{"compound": "amorphous InGaZnO_x (In/Ga/Zn molar ratio 2/1/2)", "system": "O atom (bonded to 1 In, 1 Ga and 1 Zn; to 2 In, 1 Ga and 1 Zn without the defect; 3.20 Å from the defect) at an O vacancy holding one H (charge -1; as H on metal; the missing O was bonded to 1 In, 1 Ga and 1 Zn; nearest metals Ga at 1.5 Å, Zn at 1.9 Å, In at 2.0 Å, Zn at 3.4 Å and Zn at 3.7 Å)", "method": "DFT-r2SCAN", "remark": "not checked against measurements; a learned potential made the glass; it may ionize in a larger cell; metals trap two of the electrons, and in HSE06 such forms are almost never as stable as charge +1; without the cell's charged background, about 0.2 eV higher per unit of positive charge; with the core hole its sign may differ", "O 1s BE shift (initial state only) vs. mean O BE of the defect-free film [eV]": -0.28, "initial-state O 1s core-level shift (CLS) from the same atom's binding energy in the pristine structure [eV]": -0.41}
{"compound": "substitutional nitrogen (N_O) with additional hydrogen near the a-Al2O3/a-InGaZnO4 heterointerface", "system": "2.5 Å into the amorphous InGaZnO4 from interface 1", "method": "DFT-HSE06", "remark": "one site in one model; includes a wider rearrangement of the stack; the passivant doesn't stay bonded at the defect; an unsure charge correction; not checked against measurements", "dissociation energy for release of a free H atom, defect charge q = +4 in both initial and final states [eV]": 2.71, "detachment energy of hydrogen as a free atom when the Fermi level lies at the valence band edge of amorphous InGaZnO4 [eV]": 5.33, "binding energy of H relative to a free H atom (positive if bound), Fermi level at midgap of amorphous InGaZnO4 [eV]": 4.02}
{"compound": "regular Al-O bond near the interface of Al2O3 on Si(001)", "system": "1.8 Å into the amorphous Al2O3 from interface 1, the upper (001) face of Si against Al2O3, total charge 0, reaction: Al-O + H2O → Al-OH + H-O", "method": "DFT-r2SCAN", "remark": "one path at one site in one model; an end point may not be fully relaxed; the path dips below its start; not checked against measurements", "total-energy change from initial to final state [eV]": -0.43}
{"compound": "AlRu", "space_group": "Pm-3m, #221", "system": "germanium atoms randomly occupying aluminum lattice sites, 25.0 per 100 lattice sites, or 50% of the Al sites", "method": "r²SCAN on PBEsol geometries", "N(EF) [states/(eV atom)]": 0.46}